When rock-salt cadmium sulfide (Fm-3m, #225) (under uniaxial strain of +1% in the [111] direction) is calculated with PBEsol+D3(BJ), the E(ε) − E(0) is 0.498 meV per atom and the uniaxial tensile stress (negative in compression) is 0.927 GPa. When cinnabar (mercury sulfide) (under uniaxial strain of +1.5% in the [0001] direction) is calculated with rev-vdW-DF2, the E(ε) − E(0) is 0.595 meV per atom and the uniaxial tensile stress (negative in compression) is 0.557 GPa. When ordered Cd0.6Hg0.4Se (I-4m2, #119) (under uniaxial strain of -2% in the [100] direction) is calculated with MACE-MPA-0+D3(BJ) (machine-learned potential), the E(ε) − E(0) is 1.118 meV per atom and the uniaxial tensile stress (negative in compression) is -0.618 GPa. We ran PET-OMat-S (machine-learned potential) on Nb3W2Mo (P2/m, #10) (under uniaxial strain of +1.5% in the [001] direction) and found that its E(ε) − E(0) is 2.017 meV per atom and its uniaxial tensile stress (negative in compression) is 2.454 GPa. When ferroelectric lithium niobate (R3c, #161) (+2.4% [0001]/[1-100] shear strain) is calculated with PBEsol, the E(ε) − E(0) is 1.101 meV per atom and the shear stress σs is 1.398 GPa. When Ba2SrW2O9 (R-3m) (+2.25% shear strain between [1-100] and [0001]) is calculated with PBEsol, the E(ε) − E(0) is 1.193 meV per atom and the shear stress σs is 1.268 GPa. We ran WC on Mg2Si (Fm-3m) (+3% biaxial strain in the (110) plane) and found that its E(ε) − E(0) is 14.28 meV per atom and its average in-plane stress (tensile positive) is 3.452 GPa. We ran PET-OMAD-S+D3(BJ) (machine-learned potential) on rhombohedral zinc indium sulfide ((0001)-plane biaxial strain: +1.5%, cell clamped out of plane) and found that its E(ε) − E(0) is 4.425 meV per atom and its average in-plane stress (tensile positive) is 2.117 GPa. We ran SevenNet-0+D3(BJ) (machine-learned potential) on BeHg3S2Se2 (Fmm2, #42) (-1% (001) biaxial strain) and found that its E(ε) − E(0) is 0.754 meV per atom and its average in-plane stress (tensile positive) is -0.514 GPa. When TiNi2 (Fd-3m) (+0.8% uniaxial strain along [001]) is calculated with PET-OMAD-S (machine-learned potential), the E(ε) − E(0) is 0.402 meV per atom and the uniaxial tensile stress (negative in compression) is 1.373 GPa. When wurtz-stannite MgCu2SiS4 (-2.4% (010) biaxial strain) is calculated with LDA, the E(ε) − E(0) is 9.073 meV per atom and the average in-plane stress (tensile positive) is -3.293 GPa. We ran PET-OMAD-S+D3(BJ) (machine-learned potential) on ordered Mg0.5Hg0.5S (R-3m, #166) (-0.5% (0001) biaxial strain) and found that its E(ε) − E(0) is 0.267 meV per atom and its average in-plane stress (tensile positive) is -0.394 GPa.